Within r2SCAN+rVV10, the reaction La-O + HF → La-F + H-O of one molecule with one La-O bond in amorphous-phase La2Hf2O7 (at a representative 2.55 Å La–O bond, with the attacked La coordinated by 8 O, and the leaving O by 1 Hf and 3 La at 90°, 102° and 103° to that bond) (remark: a learned potential made the glass; other bonds change too; the molecule falls apart with no barrier; the attacked bond doesn't fully break) is found to have a zero-point correction to the reaction energy (from the free gas and the empty glass) of 0.11 eV.
The reaction O-SiH2(NHtBu)* + OH → O-SiH2(OH)* + NHtBu (ligand's substitution by a radical; following O-H* + SiH2(NHtBu)2 → O-SiH2(NHtBu)* + tBuNH2; the grafted Si is bonded to one O of the surface) on α-cristobalite SiO2(101) terminated by 4.9 non-geminal single silanol groups per nm² (1.63 nm² surface cell) was studied in r2SCAN+rVV10, where its zero-point correction to the reaction energy (from the separated reactants to the separated products) equals 0.04 eV.
Within r2SCAN+rVV10, the etch step (*Ge)(*Si)GeF2 + F2(g) → (*Si)GeF3 + *GeF (F2 breaking the Ge-Ge back bond; once the site has reacted with 1 F2) on F-terminated Si0.5Ge0.5(100)-(2×1) with one F per dimer atom (at the Ge initially bonded to F at 1.72 and 1.78 Å, Si at 2.40 Å and Ge at 2.43 Å, breaking its 2.43 Å bond, 1.22 nm² cell) (remark: one random arrangement of the alloy) is found to have a zero-point correction to the reaction energy (from the separated reactants to the product) of 0.06 eV.
The etch step (*NH)(*O)SiF2 + HCl(g) → (*NH)SiClF2 + *OH (HCl breaking the Si-O back bond; once the site has reacted with 1 HF) on amorphous Si2N2O surface with 1.7 NH2/nm², 3.4 OH/nm² and 3.4 NH/nm² (at the Si coordinated before reaction to two F (1.58, 1.60 Å), one O (1.62 Å) and one N (1.68 Å), the 1.62 Å bond breaking, 1.18 nm² cell) was studied in r2SCAN+rVV10 (remark: its edge-sharing tetrahedra may be unusually reactive; one patch of a glass that a learned potential made; one site of one small amorphous model; the surface is metastable, as it has a lower form), where its zero-point correction to the reaction energy (from the separated reactants to the product) equals 0.13 eV.
Within r2SCAN+rVV10, the reaction O-H* + O-SnI3* → (O)2SnI2* + HI (later ligand exchange; following O-H* + SnI4 → O-SnI3* + HI; the grafted Sn is bonded to one O and one OH of the surface) on hydroxylated rutile SnO2(110) at terminal and bridging OH coverages of 4.7 and 4.7 per nm² (1.29 nm² surface cell) (remark: sensitive to the slab's thickness) is found to have a zero-point correction to the reaction energy (to the separated products) of -0.15 eV.
Within r2SCAN+rVV10, the etch step (*Ge)GeCl3 + Cl(g) → *Ge• + GeCl4(g) (Cl• breaking the last Ge-Ge back bond) on Ge(111) with one H bonded to every outermost Ge atom (1.25 nm² surface cell) (remark: its electronic state is in doubt; without the halogen atom's spin-orbit coupling) is found to have a zero-point correction to the reaction energy (from the separated reactants to the separated products) of 0.01 eV.
The ligand transfer F* + Si(CH3)4 → CH3* + SiF(CH3)3, which hands CH3 to the added Ga atom (originally bonded to 6 F) on GaF3(01-12) with a single GaF3 unit added (2.01 nm² surface cell) was studied in r2SCAN+rVV10 (remark: a surface atom is also pulled from its site; the product has a lower form), where its zero-point correction to the reaction energy (from the separated reactants to the separated products) equals -0.03 eV.
The etch step *TaF + *F → TaF2(g) (the Ta is an adatom, and takes F from the terrace) on Ta(110) with a terrace F coverage of 0.8 nm⁻² (1.23 nm² surface cell) was studied in r2SCAN+rVV10 (remark: the open-shell product is less sure), where its zero-point correction to the reaction energy (to the separated products) equals -0.04 eV.
The reaction C(CH3)3* → H* + CH2C(CH3)2(g) (β-hydride elimination; the group's β H atom goes to a surface As atom that is two bonds from its site) at the two atoms of one dimer (As-C(CH3)3 and bare As) on otherwise clean GaAs(001)-c(4×4)β (the dimer is the middle one of its block, 1.28 nm² cell) was studied in r2SCAN+rVV10 (remark: other bonds change too), where its zero-point correction to the reaction energy (to the separated products) equals -0.18 eV.
The etch step *RuF4 + *F → RuF5(g) (the Ru is an adatom, and takes F from the terrace) on Ru(10-10) with 1.1 F per nm² on its terrace (0.92 nm² cell) was studied in r2SCAN+rVV10 (remark: its electronic state is in doubt; other bonds change too; r2SCAN+rVV10's magnetism here may be an artefact; the open-shell product is less sure), where its zero-point correction to the reaction energy (to the separated products) equals -0.01 eV.
Within r2SCAN+rVV10, the etch step (*N)2(*NH)SiF + H2O(g) → (*N)(*NH)SiF(OH) + *NH (H2O breaking the Si-N back bond (to *N)) on amorphous Si3N4 with 4.3 × 10¹⁴ F/cm² and 4.3 × 10¹⁴ NH/cm² (Si site, starting coordination 1 F (1.59 Å) + 3 N (1.69, 1.80, 1.84 Å), rupture of the 1.84 Å bond, lateral cell area 1.16 nm²) (remark: its edge-sharing tetrahedra may be unusually reactive; one patch of a glass that a learned potential made; one site of one small amorphous model; the surface is metastable, as it has a lower form) is found to have a zero-point correction to the reaction energy (from the separated reactants to the product) of 0.16 eV.
Within r2SCAN+rVV10, the reaction Ca-O + HF → Ca-F + H-O of one molecule with one Ca-O bond in amorphous-phase CaMgSi2O6 (at one 2.29 Å bond picked for a low transition state, with the attacked Ca bonded to 7 O, and the leaving O to 1 Si, 1 Mg and 1 Ca at angles of 93° and 143° to the bond) (remark: a learned potential made the glass; other bonds change too; the molecule falls apart with no barrier; includes a lasting rearrangement of the glass) is found to have a zero-point correction to the reaction energy (from the free gas and the empty glass) of 0.09 eV.
The etch step *RuF3 + *F → RuF4(g) (the Ru is an adatom, and takes F from the terrace) on RuAl(110) with a terrace F coverage of 4.0 nm⁻² (1.00 nm² surface cell) was studied in r2SCAN+rVV10 (remark: r2SCAN+rVV10's magnetism here may be an artefact; the open-shell product is less sure), where its zero-point correction to the reaction energy (to the separated products) equals -0.05 eV.
The reaction C=C + HBr → C(Br)-CH of one molecule with one C=C bond in amorphous C96H54 (a-C:H, [H] = 36 at.%) (at one 1.34 Å bond picked as typical, with the attacked C bonded to 1 H and 2 C, and the double bond's other C to 3 C at angles of 114° and 123° to the bond) was studied in r2SCAN+rVV10 (remark: the glass is a bond-switching model), where its zero-point correction to the reaction energy (from the free gas and the empty glass) equals 0.21 eV.
The reaction In-O + H2 → In-H + H-O of one molecule with one In-O bond in amorphous-phase In2O3 (single 2.11 Å bond chosen for low E_TS, 5 O around the attacked In and 4 In around the leaving O, whose other bonds make 105°, 109° and 121° with this one) was studied in r2SCAN+rVV10 (remark: a learned potential made the glass; other bonds change too; reducing the cations instead may be far more favourable; the molecule falls apart with no barrier; the attacked bond doesn't fully break), where its zero-point correction to the reaction energy (from the free gas and the empty glass) equals 0.24 eV.
The reaction CH3* + H* → CH2* + H2(g) (elimination from an adsorbed fragment; the group's H leaves with the other site's H) at two neighbouring atoms of a step's edge (C-CH3 and C-H) on stepped 4H-SiC(0001) surface with bilayer steps, H-terminated except at the reaction site (2.62 nm² surface cell) was studied in r2SCAN+rVV10, where its zero-point correction to the reaction energy (to the separated products) equals -0.36 eV.
Within r2SCAN+rVV10, the reaction GaCl3(g) + NH2* → NH(GaCl2)* + HCl(g) (exchange with a surface group; the two bonds swap partners) at a surface Al atom on AlN(0001) with H background coverage around the reaction site (fractional H surface coverage 0.75, Al-H at a neighbouring site, slab supercell with 1.00 nm² surface area per side) (remark: the surface rearranged as it relaxed) is found to have a zero-point correction to the reaction energy (from the separated reactants to the separated products) of -0.15 eV.
Within r2SCAN+rVV10, the reaction O-SiMe3* + WF6 → O-WF5* + SiMe3F (inhibitor's displacement; following O-H* + SiMe3(NMe2) → O-SiMe3* + HNMe2; the grafted Si is bonded to one O of the surface) on hydroxylated α-Al2O3(0001) with 15.3 bridging OH/nm² (1.37 nm² surface cell) (remark: other bonds change too) is found to have a zero-point correction to the reaction energy (from the separated reactants to the separated products) of 0.02 eV.
The reaction GeCl3* + H* → GeCl2* + HCl(g) (elimination from an adsorbed fragment; the group's Cl leaves with the other site's H) at the two atoms of one dimer (Si-GeCl3 and Si-H) on otherwise passivated Si(001)-(2×1):H surface (2.36 nm² supercell) was studied in r2SCAN+rVV10 (remark: the path's product lies well above the lowest), where its zero-point correction to the reaction energy (to the separated products) equals -0.09 eV.
Within r2SCAN+rVV10, the reaction Sn-O + HF → Sn-F + H-O of one molecule with one Sn-O bond in amorphous-phase ZnSnO3 (one site selected for a low-lying product, d(Sn–O) = 2.03 Å, ∠Sn–O–Sn = 114° and 144° involving this bond, attacked Sn with 5 O neighbors, leaving O with 3 Sn) (remark: a learned potential made the glass; other bonds change too; the molecule splits at another bond first; the attacked bond doesn't fully break) is found to have a zero-point correction to the reaction energy (from the free gas and the empty glass) of 0.11 eV.
Within r2SCAN+rVV10, the reaction HCl(g) → Cl* + H* (dissociative adsorption; Cl goes to the In adatom and H to the In rest atom) at an adatom and the nearest rest atom (bare In and bare In) on clean InN(0001)-(2×2) with In adatoms (1.30 nm² surface cell) (remark: its electronic state is in doubt; the path was followed in a higher electronic state) is found to have a zero-point correction to the reaction energy (from the separated reactants to the product) of 0.02 eV.
Within r2SCAN+rVV10, the reaction Ge-Ge + CH3OH → Ge-OCH3 + H-Ge of one molecule with one Ge-Ge bond in amorphous-phase GeSe (one typical bond, r = 2.47 Å, attacked Ge with CN_Se = 2 and CN_Ge = 2, leaving Ge with CN_Se = 2 and CN_Ge = 2, leaving-atom angles to the bond 91°/102°/151°) (remark: a learned potential made the glass; other bonds change too) is found to have a zero-point correction to the reaction energy (from the free gas and the empty glass) of -0.04 eV.
The reaction GaMe3 → GaMe2* + Me* (dissociative adsorption) on clean platinum (111) surface (1.07 nm² surface cell) was studied in r2SCAN+rVV10 (remark: its electronic state is in doubt), where its zero-point correction to the reaction energy (from the separated reactants to the product) equals 0.03 eV.
The ligand transfer F* + SiHCl(CH3)2 → H* + SiFCl(CH3)2, which hands H to a top Mg atom (originally bonded to 5 F) on MgF2 (110) surface (1.58 nm² surface cell) was studied in r2SCAN+rVV10 (remark: the ligand ends on another atom), where its zero-point correction to the reaction energy (from the separated reactants to the separated products) equals -0.02 eV.